Computed values

At the r2SCAN+rVV10 level, wurtzite AlN with Ti on 8.33% of the cation sites and C on 8.33% of the anion sites (stress-free, one quasi-random Al44Ti4C4N44 cell, uniform polarization reversal through the layered hexagonal structure) shows a mean anion displacement relative to the cations of 1.143 Å and a path-averaged effective charge of an anion of -3.06 e.